First-principles data

formula  case  functional  remark  0 K dissociation energy [eV]
fragmentation pathway [RuF₂Cl₂]⁺ → RuF₂Cl + [Cl]⁺ (gas phase)  -  ωB97M-V//ωB97X-D3(BJ)  not checked against measurements  4.73
the gas-phase dissociation SbH2(NEtMe)⁻ → SbH2 + NEtMe⁻  -  ωB97M-V//ωB97X-D3(BJ)  not checked against measurements; the ion is at best metastable  1.16
the gas-phase dissociation Ru(CO)3(OH2)⁺ → Ru(CO)3⁺ + H2O  -  ωB97M-V//ωB97X-D3(BJ)  not checked against measurements; far from the other functionals  1.49
gas-phase dissociation SeH(NEtMe)⁻ (in loosely held pieces) → Se(NEtMe)⁻ + H  -  ωB97M-V//ωB97X-D3(BJ)  not checked against measurements  1.76
fragmentation pathway [HCOOH]⁺ → O₂CH + [H]⁺ (gas phase)  parent molecule: formic acid  ωB97M-V//ωB97X-D3(BJ)  not checked against measurements  7.07
the gas-phase dissociation SnH3(OMe)⁻ → SnH2(OMe) + H⁻  -  ωB97M-V//ωB97X-D3(BJ)  not checked against measurements; the ion is at best metastable  2.36
the gas-phase dissociation NbO(OMe)3⁻ → Nb(OMe)3⁻ + O  -  ωB97M-V//ωB97X-D3(BJ)  not checked against measurements  7.57
gas-phase dissociation Hf(MeCp)2Me⁺ → Hf(MeCp)Me + MeCp⁺  -  ωB97M-V//ωB97X-D3(BJ)  not checked against measurements; spin-contaminated; a ground state's spin is unsure  7.28